Simulation summary

interstitial C near the interface of SiO2 on 4H-SiC(11-20), 4.7 Å into the amorphous SiO2 from interface 1, bonded to 2 O + 1 Si at charge +2, bonded to 1 O + 2 Si at charge -2
functional: HISS
remark: one site in one model; a metastable level in HSE06; includes a wider rearrangement of the stack; the defect moves or rebonds away from this site; not converged with the cell's size; the same calculation in HSE06 missed its lab check
ε(+2/+1) − E_VBM, 4H-SiC: 2.59 eV
ε(+1/0) − E_VBM, 4H-SiC: 1.05 eV